DFT results

According to PBEsol+D3(BJ), CsICl6 (R-3) (under biaxial strain of -4.5% in the (0001) plane) has a mean electron mass of 1.04 m_e.
According to HSE, magnesium iron sulfide (Mg5FeS6) (C2/m) has a net moment of 0.33 μB/atom.
At the r²SCAN level, Sn2BO3Br (P321) shows an elastic Debye temperature of 237.6 K.
According to PET-OMat-S (machine-learned potential), ordered Si0.3Ge0.7 (I-4m2) has an energy of formation of 0.01 eV/atom.
At the M06-2X level, wadsleyite (magnesium orthosilicate) (Imma) (under biaxial strain of +2.4% in the (001) plane) shows a calculated smallest direct gap of 9.653 eV. Measurements on unstrained Mg2SiO4 (forsterite, olivine, Pnma) find a band gap of 8.8 eV (approximate).
At the BEEF-vdW level, ordered PbGe0.5Si0.5 (R3m) (remark: doubtful: it includes the strain energy of another functional's geometry) shows an energy of formation of 0.40 eV/atom.
At the GGA-PBEsol level, zinc nickel oxide (ZnNiO2) (R3m) (up-up-down-down antiferromagnetic order) (remark: doubtful) shows an energy relative to the parallel start of 94.01 meV per Ni atom.
At the r²SCAN level, beta-lithium orthotantalate (-1% strain applied along the [001] axis) shows a mean electron mass of 1.59 m_e.
According to B1WC, Ga3B2As5 (Imm2) has a calculated band gap of 1.35 eV.
According to OFR2, MnAsS4 (C2/m) (up-up-down spin configuration) has a net moment of 0.12 μB/atom.
According to SevenNet-l3i5 (machine-learned potential), Ca2ScIn9 intermetallic (I4/mmm) has a lowest optical phonon at the zone centre (negative if imaginary) of 21.27 cm⁻¹.
According to r2SCAN+rVV10, zirconium dodecaboride (Fm-3m) ((111) in-plane biaxial strain of +2.4%, no out-of-plane cell relaxation) has a density of states within about 0.4 eV of the Fermi level of 0.100 states/eV per atom.